First-principles data

an O vacancy with added H near the interface of SiO2 on the polar faces of 4H-SiC (model 3), 0.8 Å into the amorphous SiO2 from interface 1, the Si face, (0001), of 4H-SiC against SiO2 | HSE06 hybrid DFT (remark: one site in one model; shallow levels aren't counted; its depth differs with its charge) | stable charge state at the VBM of 4H-SiC: 1 e | stable charge state for E<sub>F</sub> at the 4H-SiC conduction band minimum: -1 e